transition-state theory on rev-vdW-DF2//r2SCAN+rVV10 (no better than guessing on published processes) predicts that the initial uptake of bis(ethylcyclopentadienyl)ruthenium with no inhibitor on bare Ir(111) versus methylated amorphous SiO2 (a model of SiOCH), with 2.8 Si-CH3 and 1.4 OH per nm² (precursor at 10 Pa) (remark: this method missed its lab check on sticking probabilities; first steps on ideal surfaces, not a film's selectivity; one patch of a glass that a learned potential made; the slab may have a lower form; this approach missed its lab check on selectivity; uptake on Ir(111) may be too high; uptake on SiOCH may be too high) has a log10[uptake rate on Ir(111) / uptake rate on SiOCH] at 250 °C of 17.8 and a log10[uptake rate on Ir(111) / uptake rate on SiOCH] at 350 °C of 15.0.